Calculated properties

Compound; Symmetry; Case; Theory; Remark; Result
luzonite Ga3AlAs4; P-43m; Pd on Ga's site, an ordered alloy; DD-RSH-CAM; -; "most positive stable charge state 1 e; minimum stable charge state -2 e"
clean wurtzite ZnO(10-10) surface; -; recoil ejection of Zn from the surface, PKA: Zn with 3 Zn–O bonds to the surface, depth from topmost atom: 0.34 Å, E_PKA = 9.847 eV, direction: outward normal, cell: 1.34 nm², temperature: 0 K, one trajectory; r2SCAN molecular dynamics; -; "mag. moment on the Zn (atomic spheres, 9.73 fs) 0.00 Bohr magnetons; mag. moment on the Zn (atomic spheres, 20.5 fs) 0.00 Bohr magnetons; mag. moment on the Zn (atomic spheres, 32.82 fs) 0.00 Bohr magnetons; mag. moment on the Zn (atomic spheres, 45.03 fs) 0.30 Bohr magnetons; mag. moment on the Zn (atomic spheres, 62.19 fs) 0.32 Bohr magnetons; mag. moment on the Zn (atomic spheres, 83.18 fs) 0.27 Bohr magnetons"
W atom dissolved interstitially in amorphous Ta3N5; -; averaged over the lowest-energy site in each cell; r2SCAN+rVV10 on r2SCAN geometries; "not checked against measurements; a learned potential made the glass; charge or spin leaves the guest in some cells; an electronic state is unsure"; charge-state transition level (+2/+4) referenced to the VBM 1.26 eV
a single S adatom on Cu(100); -; -; transition-state theory on r2SCAN+rVV10; this method missed its lab check on barriers; "single-path hopping rate in the most favorable direction at 25 °C 0.00029 s⁻¹; single-path hopping rate in the most favorable direction at 100 °C 0.53 s⁻¹; single-path hopping rate in the most favorable direction at 250 °C 2800 s⁻¹; single-path hopping rate in the most favorable direction at 400 °C 320000 s⁻¹"
β-Si3N4(0001) with 6.0 F and 6.0 NH per nm²; -; "surface F atom (bonded to Si, and to Hf of the adsorbate; level with the adsorbate-free surface's top heavy atom) beside intact adsorbed HfCl4, coverage 0.67 per nm²"; PBEsol ΔSCF on r2SCAN+rVV10 geometries; its lab check passed, but had no case like this; F 1s BE (vs. E_vac of the adsorbate-free surface, one-point calibration to experiment) 692.35 eV
a-InGaZnO4 surface at a coverage of 6.9 OH/nm²; -; band of the O-H stretch of weakly hydrogen-bonded OH bonded to Ga and In (one mode per cell) at the reacting site after the step O-H* + Si(OEt)4 → O-Si(OEt)3* + EtOH, 1.2 nm² per periodic cell; rev-vdW-DF2; "not checked against measurements; one small patch, and a learned potential made the glass; the product may have lower forms"; out-of-plane IR intensity per cell 22 km/mol
clean Si0.5Ge0.5(100)-p(2×2) with buckled dimers; -; "Si atom (bonded to 3 C and N; one of 2 alike) of intact adsorbed SiMe3(NHSiMe3), adsorbed at an areal density of 0.82/nm²"; r2SCAN+rVV10; one random arrangement of the alloy; "length of the shortest silicon–carbon bond 1.84 Å; max. Si-C bond distance 1.87 Å; silicon–nitrogen bond length 1.86 Å; height above the topmost non-hydrogen atom of the adsorbate-free surface 2.3 Å"
decomposition of surface-bound CH3C(O)CHCCCH to surface-bound CH2C(O)CHCCCH and hydrogen adatom on Rh(100); -; -; harmonic transition-state theory on r2SCAN+rVV10//rev-vdW-DF2; the same calculation in rev-vdW-DF2 missed its lab check on barriers; "base-10 logarithm of the forward reaction rate constant in s⁻¹ at 200 °C 10.0; base-10 logarithm of the forward reaction rate constant in s⁻¹ at 300 °C 10.4; base-10 logarithm of the forward reaction rate constant in s⁻¹ at 400 °C 10.7; log10 of the reverse rate constant in s⁻¹ at 300 °C, per site at unit coverages 7.2"
cubic tantalum carbide; No. 225; K diffusion by exchange with a vacancy, substitutional on the Ta site, paired with a Ta vacancy, chemical potentials limited by the elemental phases or spontaneous vacancy formation, competing compounds neglected; PBEsol on r2SCAN geometries; "the same calculation in r2SCAN missed its lab check; diffusion in real samples may be far faster"; "activation energy of diffusion with equilibrium vacancies, Ta-rich 8.91 eV; activation energy of diffusion with equilibrium vacancies, C-rich 8.48 eV"
amorphous indium-gallium oxide (1:2 In:Ga); -; Ga atom (bonded to 5 O at 1.90 to 2.00 Å), quenched sample no. 3, free of defects; LAK on r2SCAN geometries; "such values missed their lab check; a learned potential made the glass"; ⁷¹Ga QCC (C_Q) 13.6 MHz
Langmuir-Hinshelwood step O* + C5H5* → OH* + cyclo[CCHCHCHCH]* on the (111) facet of Pt; -; -; harmonic transition-state theory on rev-vdW-DF2; this method missed its lab check on barriers; "log10(kf/s⁻¹) at 200 °C, per site at unit coverages -2.9; log10(kf/s⁻¹) at 300 °C, per site at unit coverages -0.1; log10(kf/s⁻¹) at 400 °C, per site at unit coverages 1.9; log10 of the reverse rate constant in s⁻¹ at 300 °C, per site at unit coverages 6.3"
ZrN(100), bare before modification, with each of 2.4 N per nm² replaced by 2 O; -; 0.84 nm² slab cell; r2SCAN+rVV10; "a rebuilt layer, which a real surface needn't reach; from a provisional projection"; "mean O-Zr ICOHP for added O bonded to 4 Zr -3.09 eV; mean oxygen–zirconium bond order (ICOBI) for added oxygen bound to 4 Zr 0.39"
amorphous gallium-zinc oxide (2:1 Ga:Zn); -; "Zn atom (neighbours O at 1.87, 1.89 and 1.91 Å; nearest metal Ga at 2.91 Å; 3.47 Å from the defect) at an O vacancy (charge +2; the missing O was bonded to 3 Ga; nearest metals Ga at 1.9 Å, Ga at 1.9 Å, Ga at 2.1 Å, Ga at 3.2 Å and Zn at 3.5 Å)"; HSE06 ΔSCF on r2SCAN geometries; "not checked against measurements; a learned potential made the glass; includes a lasting rearrangement of the glass; without the cell's charged background, about 0.2 eV higher per unit of positive charge"; Zn 2p core-level binding energy shift relative to the Zn average in the defect-free film 0.72 eV
substitutional carbon (C_O) near the interface in an amorphous HfO2-on-InGaZnO4 stack, both layers amorphous; -; in the amorphous InGaZnO4, 3.1 Å away from interface 1; hybrid DFT (HSE06); "one site in one model; one charge is only metastable; the glass itself may hold the carrier; includes a wider rearrangement of the stack; its depth differs with its charge; this method missed its lab check"; "defect level (+4/+3) above EV of a-InGaZnO4 3.03 eV; defect level (+2/-2) above EV of a-InGaZnO4 3.56 eV"
4H-SiC; P63mc; Sc on Si's site next to vanadium (V, which isn't a vacancy) on Si's site, 4H polytype, charge +1, spin 1/2, on the quasi-cubic site of Si and the quasi-cubic site of Si, about C1 symmetry, nucleus: Si with 4 C at 1.86 to 1.88 Å, 1.86 Å from the atom with the most spin, mean of 2 alike; hybrid DFT (HSE06); -; "site spin magnetisation (Voronoi-cell integration) 0.003 electrons; integrated s spin density inside the atomic PAW sphere -0.003 electrons; local p-channel spin population (PAW-sphere projection) -0.006 electrons; Nd↑ − Nd↓ in the atom's PAW sphere 0.010 electrons"
a-Ta2O5 with OH coverage of 4.7 nm⁻²; -; "surface O atom (bonded to H and Ta, and to Mo of the adsorbate; 1.9 Å below the adsorbate-free surface's top heavy atom) beside intact adsorbed MoO2Cl2, adsorbed at an areal density of 0.79/nm²"; HSE06 ΔSCF on r2SCAN+rVV10 geometries; "its lab check passed, but had no case like this; one small patch, and a learned potential made the glass; the surface is metastable, as it has a lower form"; "O 1s BE (vs. E_vac of the adsorbate-free surface, one-point calibration to experiment) 537.05 eV; O 1s binding energy shift relative to the substrate peak 1.73 eV"